TASK predicts that an N vacancy near the interface of Si3N4 on the polar faces of GaN (1.2 Å into the amorphous Si3N4 from interface 1, the Ga face, (0001), of GaN against Si3N4) (remark: one site in one model; the same calculation in HSE06 missed its lab check) has a defect transition level (+1/0) above E_V of GaN of 2.38 eV and a defect transition level (0/-1) above E_V of GaN of 2.46 eV.
HSE06 hybrid DFT predicts that S_N near the SiO2/GaN polar-face interfaces (depth 3.9 Å in the GaN, Ga-polar (0001) face against SiO2, interface 1) (remark: one site in one model; one charge is only metastable; this method missed its lab check) has a defect transition level (+1/-1) above E_V of GaN of 3.39 eV.
HSE06 hybrid DFT gives a •N≡Ga3 dangling bond with an added H, near the interface of Al2SiO5 on GaN(0001) (depth 1.2 Å in the GaN, N-polar (000-1) face against Al2SiO5, interface 2) (remark: one site in one model; a metastable level; a lower structure may be missing; the carrier is trapped on other atoms nearby; this method missed its lab check) a defect transition level (+1/0) above E_V of GaN of 0.81 eV.